First-principles data

| Formula | Symmetry | Case | Theory | Remark | Isotropic ⁶⁹Ga hyperfine coupling a [MHz] | Axial ⁶⁹Ga hyperfine coupling b (A∥ = a + 2b) [MHz] |
|---|---|---|---|---|---|---|
| wurtzite gallium mononitride | P6$_3$mc, No. 186 | Cd–vacancy complex (Cd$_{Ga}$–V$_{N}$), charge +1, spin 1/2, about Cs symmetry, nucleus: Ga with 4 N at 1.93 to 1.99 Å, 5.16 Å from the atom with the most spin | PBEsol on HSE06 geometries | this charge is never the stable one; rough, as it's sensitive to the k-mesh; the isotropic part lacks core polarization | 31.1 | 1.60 |